{"compound": "CoPb₂TeO₆", "space_group": "No. 2", "method": "r²SCAN+U", "bulk over shear modulus": 3.88, "longitudinal sound speed [km/s]": 4.56, "transverse sound speed [km/s]": 2.00, "mean sound speed [km/s]": 2.25, "Debye temperature [K]": 286, "minimum lattice thermal conductivity [W/(m K)]": 0.86}
{"compound": "L12 HgTi₃", "method": "DFT-r2SCAN", "remark": "metallic, and in good metals electrons carry most of the heat", "bulk over shear modulus": 2.79, "longitudinal sound speed [km/s]": 4.62, "transverse sound speed [km/s]": 2.28, "mean sound speed [km/s]": 2.56, "Debye temperature [K]": 290, "minimum lattice thermal conductivity [W/(m K)]": 0.74}
{"compound": "Na₂Co₂(C₂O₄)₃·2H₂O", "space_group": "No. 14", "method": "r²SCAN+U+rVV10", "bulk over shear modulus": 2.38, "longitudinal sound speed [km/s]": 4.62, "transverse sound speed [km/s]": 2.40, "mean sound speed [km/s]": 2.68, "Debye temperature [K]": 360, "minimum lattice thermal conductivity [W/(m K)]": 1.1}
{"compound": "YLaSr₂Se₄", "space_group": "No. 10", "method": "r²SCAN+rVV10", "remark": "metallic, and in good metals electrons carry most of the heat", "bulk over shear modulus": 1.68, "longitudinal sound speed [km/s]": 4.56, "transverse sound speed [km/s]": 2.63, "mean sound speed [km/s]": 2.92, "Debye temperature [K]": 287, "minimum lattice thermal conductivity [W/(m K)]": 0.60}
{"compound": "Zn₂CuPd", "space_group": "No. 123", "method": "DFT-r2SCAN", "remark": "metallic, and in good metals electrons carry most of the heat", "bulk over shear modulus": 3.45, "longitudinal sound speed [km/s]": 4.64, "transverse sound speed [km/s]": 2.12, "mean sound speed [km/s]": 2.39, "Debye temperature [K]": 301, "minimum lattice thermal conductivity [W/(m K)]": 0.88}
{"compound": "orthorhombic barium orthosilicate", "space_group": "No. 62", "method": "DFT-r2SCAN", "bulk over shear modulus": 2.12, "longitudinal sound speed [km/s]": 4.90, "transverse sound speed [km/s]": 2.63, "mean sound speed [km/s]": 2.94, "Debye temperature [K]": 348, "minimum lattice thermal conductivity [W/(m K)]": 0.89}
{"compound": "Sr4Ag3Au", "space_group": "Pmm2", "method": "DFT-r2SCAN", "remark": "metallic, and in good metals electrons carry most of the heat", "bulk over shear modulus": 2.09, "longitudinal sound speed [km/s]": 3.04, "transverse sound speed [km/s]": 1.64, "mean sound speed [km/s]": 1.83, "Debye temperature [K]": 174, "minimum lattice thermal conductivity [W/(m K)]": 0.36}
{"compound": "Al₈Ag₄CaSi", "space_group": "No. 99", "method": "DFT-r2SCAN", "remark": "metallic, and in good metals electrons carry most of the heat", "bulk over shear modulus": 2.42, "longitudinal sound speed [km/s]": 5.46, "transverse sound speed [km/s]": 2.82, "mean sound speed [km/s]": 3.16, "Debye temperature [K]": 353, "minimum lattice thermal conductivity [W/(m K)]": 0.87}
{"compound": "Na₃ScB₂O₆", "space_group": "No. 14", "method": "DFT-r2SCAN", "bulk over shear modulus": 2.17, "longitudinal sound speed [km/s]": 6.69, "transverse sound speed [km/s]": 3.58, "mean sound speed [km/s]": 4.00, "Debye temperature [K]": 535, "minimum lattice thermal conductivity [W/(m K)]": 1.6}
{"compound": "tetragonal LLF", "method": "DFT-r2SCAN", "bulk over shear modulus": 2.61, "longitudinal sound speed [km/s]": 4.75, "transverse sound speed [km/s]": 2.39, "mean sound speed [km/s]": 2.68, "Debye temperature [K]": 354, "minimum lattice thermal conductivity [W/(m K)]": 1.0}
{"compound": "Zn₆Ca₅Sr", "space_group": "No. 65", "method": "DFT-r2SCAN", "remark": "metallic, and in good metals electrons carry most of the heat", "bulk over shear modulus": 1.50, "longitudinal sound speed [km/s]": 4.20, "transverse sound speed [km/s]": 2.50, "mean sound speed [km/s]": 2.76, "Debye temperature [K]": 281, "minimum lattice thermal conductivity [W/(m K)]": 0.59}
{"compound": "BaSnO2", "space_group": "P21/c", "method": "DFT-r2SCAN", "bulk over shear modulus": 2.06, "longitudinal sound speed [km/s]": 3.78, "transverse sound speed [km/s]": 2.05, "mean sound speed [km/s]": 2.29, "Debye temperature [K]": 252, "minimum lattice thermal conductivity [W/(m K)]": 0.60}
{"compound": "PtNiF₆", "space_group": "No. 148", "method": "r²SCAN+U", "bulk over shear modulus": 1.55, "longitudinal sound speed [km/s]": 3.78, "transverse sound speed [km/s]": 2.22, "mean sound speed [km/s]": 2.46, "Debye temperature [K]": 321, "minimum lattice thermal conductivity [W/(m K)]": 0.87}
{"compound": "Zn₇Cu₅Zr", "space_group": "No. 44", "method": "DFT-r2SCAN", "remark": "metallic, and in good metals electrons carry most of the heat", "bulk over shear modulus": 2.57, "longitudinal sound speed [km/s]": 4.85, "transverse sound speed [km/s]": 2.45, "mean sound speed [km/s]": 2.75, "Debye temperature [K]": 343, "minimum lattice thermal conductivity [W/(m K)]": 0.95}
{"compound": "ZnIn2S4", "space_group": "P63mc", "method": "r²SCAN+rVV10", "bulk over shear modulus": 2.50, "longitudinal sound speed [km/s]": 4.25, "transverse sound speed [km/s]": 2.17, "mean sound speed [km/s]": 2.43, "Debye temperature [K]": 256, "minimum lattice thermal conductivity [W/(m K)]": 0.60}
{"compound": "Y6Si2Te3S", "space_group": "C2/m", "method": "r²SCAN+rVV10", "remark": "metallic, and in good metals electrons carry most of the heat", "bulk over shear modulus": 1.55, "longitudinal sound speed [km/s]": 5.02, "transverse sound speed [km/s]": 2.96, "mean sound speed [km/s]": 3.28, "Debye temperature [K]": 328, "minimum lattice thermal conductivity [W/(m K)]": 0.69}
{"compound": "IrTiSr₂O₆", "space_group": "No. 225", "method": "DFT-r2SCAN", "remark": "metallic, and in good metals electrons carry most of the heat", "bulk over shear modulus": 2.05, "longitudinal sound speed [km/s]": 6.79, "transverse sound speed [km/s]": 3.69, "mean sound speed [km/s]": 4.11, "Debye temperature [K]": 534, "minimum lattice thermal conductivity [W/(m K)]": 1.5}
{"compound": "Ga₂In₂Sr", "space_group": "No. 139", "method": "DFT-r2SCAN", "remark": "metallic, and in good metals electrons carry most of the heat", "bulk over shear modulus": 2.03, "longitudinal sound speed [km/s]": 3.65, "transverse sound speed [km/s]": 1.99, "mean sound speed [km/s]": 2.22, "Debye temperature [K]": 227, "minimum lattice thermal conductivity [W/(m K)]": 0.50}
{"compound": "Ca2BiF", "space_group": "P21/c", "method": "r²SCAN+rVV10", "bulk over shear modulus": 1.77, "longitudinal sound speed [km/s]": 3.95, "transverse sound speed [km/s]": 2.24, "mean sound speed [km/s]": 2.49, "Debye temperature [K]": 251, "minimum lattice thermal conductivity [W/(m K)]": 0.54}
{"compound": "PdRuNb₆", "space_group": "No. 200", "method": "DFT-r2SCAN", "remark": "metallic, and in good metals electrons carry most of the heat", "bulk over shear modulus": 2.43, "longitudinal sound speed [km/s]": 5.91, "transverse sound speed [km/s]": 3.05, "mean sound speed [km/s]": 3.41, "Debye temperature [K]": 394, "minimum lattice thermal conductivity [W/(m K)]": 1.0}
{"compound": "SnY₂Se", "space_group": "No. 141", "method": "r²SCAN+rVV10", "remark": "metallic, and in good metals electrons carry most of the heat", "bulk over shear modulus": 1.61, "longitudinal sound speed [km/s]": 4.62, "transverse sound speed [km/s]": 2.69, "mean sound speed [km/s]": 2.99, "Debye temperature [K]": 297, "minimum lattice thermal conductivity [W/(m K)]": 0.62}
{"compound": "InNi₁₂Zr₃", "space_group": "No. 123", "method": "DFT-r2SCAN", "remark": "metallic, and in good metals electrons carry most of the heat", "bulk over shear modulus": 2.14, "longitudinal sound speed [km/s]": 5.79, "transverse sound speed [km/s]": 3.11, "mean sound speed [km/s]": 3.47, "Debye temperature [K]": 442, "minimum lattice thermal conductivity [W/(m K)]": 1.2}
{"compound": "SnRhCoZr", "space_group": "No. 216", "method": "DFT-r2SCAN", "remark": "metallic, and in good metals electrons carry most of the heat", "bulk over shear modulus": 2.40, "longitudinal sound speed [km/s]": 5.29, "transverse sound speed [km/s]": 2.74, "mean sound speed [km/s]": 3.07, "Debye temperature [K]": 359, "minimum lattice thermal conductivity [W/(m K)]": 0.93}
{"compound": "GeSe (germanium selenide)", "space_group": "No. 166", "method": "r²SCAN+rVV10", "bulk over shear modulus": 1.47, "longitudinal sound speed [km/s]": 3.45, "transverse sound speed [km/s]": 2.06, "mean sound speed [km/s]": 2.28, "Debye temperature [K]": 236, "minimum lattice thermal conductivity [W/(m K)]": 0.51}